First-principles data

At the rev-vdW-DF2//r²SCAN+rVV10 level, the etch step I2(g) → I (on its neighbour I) + I (on the site's own Ge), with the surface's Ge-I parted (the first reaction of I2 near the Ge-Ge back bond of (*Ge)GeI3; once the site has reacted with 2 HI) on Ge(111), with one H on each top Ge atom (1.25 nm² cell) (remark: r2SCAN+rVV10 missed its lab check on barriers; another bond may react more easily) shows an activation barrier (from the adsorbed state) of 0.66 eV, a transition-state energy (relative to the separated reactants) of -0.04 eV and a reverse barrier of 0.64 eV. According to HSE06-D3(BJ)//r²SCAN+rVV10, the reaction O-V(NMe2)3* → O-V(NMe2)(NMeCH2)* + HNMe2 (hydrogen transfer between ligands; following O-H* + V(NMe2)4 → O-V(NMe2)3* + HNMe2; the grafted V is bonded to one O of the surface) on α-cristobalite SiO2(101) with single silanols (one OH per surface Si) at 4.9 per nm² (A = 1.63 nm² per surface cell) (remark: not checked against measurements; the reference surface isn't in its lowest form) has an activation barrier (from the start of the path) of 1.70 eV, a reverse barrier (from the adsorbed products) of 1.03 eV and an overall barrier (largest rise from any state to a later one, desorption included) of 1.70 eV. At the HSE06-D3(BJ)//r²SCAN+rVV10 with a ωB97M-V cluster correction level, the etch step (*Si)(*SiH)2Si(OH) + HF(g) → (*SiH)2SiF(OH) + *SiH (HF breaking the Si-Si back bond) on H-Si(110) surface with each top Si atom singly terminated (simulation cell of 1.25 nm²) (remark: r2SCAN+rVV10 missed its lab check on barriers) shows an activation barrier (from the adsorbed state) of 2.11 eV, a transition-state energy (relative to the separated reactants) of 1.70 eV and a reverse barrier of 2.67 eV. According to r²SCAN+rVV10, the reaction AsH2C(CH3)3(g) + CH3* → AsHC(CH3)3* + CH4(g) (exchange with a surface group; the molecule's H atom bonds to the surface group's C atom, and the rest of the molecule stays on the surface) at a surface In atom on otherwise unpassivated InAs(110) surface (H bonded to a neighbouring As, A = 1.57 nm² per cell) (remark: not checked against measurements) has an activation barrier (from the adsorbed state) of 1.05 eV, a transition-state energy (relative to the separated reactants) of 0.04 eV and a reverse barrier (from the adsorbed products) of 1.42 eV. According to rev-vdW-DF2//r²SCAN+rVV10, the reaction H* + H* → H2(g) (recombinative desorption) at neighbouring atoms of two dimers in one row (Si-H and Si-H) on H-covered Si0.25Ge0.75(001)-2×1, strained to the lattice of Si (−3.0%) (in-plane supercell area of 2.36 nm²) (remark: r2SCAN+rVV10 missed its lab check on barriers; its electronic state is in doubt; one random arrangement of the alloy) has an activation barrier of 2.12 eV and a reverse barrier (from the adsorbed products) of -0.08 eV. According to HSE06-D3(BJ)//r²SCAN+rVV10 with a CCSD(T) cluster correction, the etch step (*N)2(*NH)SiF + HCl(g) → (*N)2SiClF···*NH2 (HCl adding across the Si-N back bond (to *NH)) on (0001)-oriented β-Si3N4 covered by OH and NH species at respective areal densities of 6.0 and 6.0 per nm² (simulation cell of 1.50 nm²) (remark: r2SCAN+rVV10 missed its lab check on barriers; the surface is metastable, as it has a lower form) has an activation barrier (from the adsorbed state) of 1.36 eV. At the RPBE//r²SCAN+rVV10 level, the ligand transfer F* + SiHCl(CH3)2 → Cl* + SiHF(CH3)2, which hands Cl to a top Ga atom (originally bonded to 6 F) on GaF3 (01-12) facet at its site of sixfold coordination (surface area of 2.01 nm² per cell) (remark: r2SCAN+rVV10 missed its lab check on barriers; a lower path may exist) shows an activation barrier (from the adsorbed state) of 0.78 eV, a transition-state energy (relative to the separated reactants) of 0.66 eV and a reverse barrier (from the adsorbed products) of 1.33 eV. At the rev-vdW-DF2//r²SCAN+rVV10 level, the reaction Si2H6 → SiH3* + SiH3* (dissociative adsorption) on bare monoclinic HfO2(-111) (1.31 nm² cell) (remark: r2SCAN+rVV10 missed its lab check on barriers; a barrierless path may exist; a higher saddle may lie on the way) shows an activation barrier (from the adsorbed state) of 0.47 eV, a transition-state energy (relative to the separated reactants) of -0.37 eV, a reverse barrier of 0.88 eV and an overall barrier (largest rise from any state to a later one) of 0.47 eV.